Dy9S8F11 in Imm2 by r²SCAN+rVV10 -> volume 15.1 Å³ per atom
AgCu5O3 in P-3m1 by r²SCANh -> calculated least direct gap 1.43 eV, density 6.40 g/cm³, energy above competing phases 61 meV/atom
MnAlAsSe in R3m by r2SCAN -> largest atomic moment 4.25 μB, magnetisation 0.00 T, lead of parallel spins over the best other order -130.8 meV per magnetic atom
NaMgSb in P4/nmm, temperature: 900, bands: hse06, doping: 19 by r²SCAN's bands fitted to HSE06's (with spin-orbit coupling) -> band gap of the bands used, in HSE06 with spin-orbit coupling, negative for an overlap 1.37 eV